First-principles data

Formula & System & Method & Remark & Result \\
\hline
SiH$_{3}$Cl adsorbed on the hydroxylated monoclinic HfO$_{2}$ (-111) surface (2.3 terminal OH/nm² and 2.3 bridging OH/nm²) & molecular adsorbate, areal density 0.76 nm⁻² & r2SCAN+rVV10 & not checked against measurements; partly dissociated, with a bond stretched by over 18%; at best metastable, as a reacted form is lower in r2SCAN+rVV10 & E$_{ads}$ (negative for stable adsorption) -1.48 eV \\
HCl adsorbed on amorphous SiO$_{2}$ with 2.1 OSiMe3 and 2.1 OH per nm² & molecular adsorbate, areal density 0.69 nm⁻² & r2SCAN+rVV10 & not checked against measurements; one small patch, and a learned potential made the glass; the surface is metastable, as it has a lower form & E$_{ads}$ (negative for stable adsorption) -0.41 eV \\
HBr* on Mo(110) & - & optB88-vdW//rev-vdW-DF2 & the same calculation in rev-vdW-DF2 missed its lab check & adsorption energy (negative values indicate binding) -0.50 eV \\
RuO$_{3}$ on Ru(0001) with 5.9 preadsorbed N atoms per nm² & surface cell area 1.02 nm² & RPBE//rev-vdW-DF2 & the same calculation in rev-vdW-DF2 missed its lab check on clean surfaces & adsorption energy (negative values indicate binding) -2.16 eV; adsorption energy relative to that on the clean surface (positive = destabilized) 1.40 eV \\
SiMe3(OEt) adsorbed on bare Cu2O(111) & coverage 0.81 per nm², intact & RPBE-D3//r2SCAN+rVV10 & not checked against measurements & E$_{ads}$ (negative for stable adsorption) -1.36 eV \\
2,2,6,6-tetramethyl-3,5-heptanedione (enol) adsorbed on bare TiN(100) & molecular adsorbate, areal density 0.56 nm⁻² & rev-vdW-DF2 & the same calculation in r2SCAN+rVV10 missed its lab check & E$_{ads}$ (negative for stable adsorption) -1.81 eV \\
SiH3(NMe2) adsorbed on Si0.5Ge0.5(100)-(2×1), with one H on each dimer atom & molecular adsorbate, areal density 0.82 nm⁻² & RPA+rSE@PBEsol//r2SCAN+rVV10 & not checked against measurements; one random arrangement of the alloy & E$_{ads}$ (negative for stable adsorption) -0.38 eV \\
CoCl$_{2}$/CoAl(110) with mixed Al/Co termination & - & rev-vdW-DF2 & this method missed its lab check & adsorption energy (negative values indicate binding) -3.05 eV; energy of formation from Co(s), HCl(g) and H$_{2}$(g) -1.55 eV \\